DFT results

* Co(0001) surface, no adsorbates or surface termination groups, reaction WF6 → WF5* + F* (dissociative adsorption), lateral cell area of 0.84 nm²: r2SCAN+rVV10 (remark: the saddle covers only a later part of the step) R(W-F) in the transition-state geometry, bond broken 2.79 angstrom, lower-bound estimate of the transition structure's imaginary frequency 100 cm⁻¹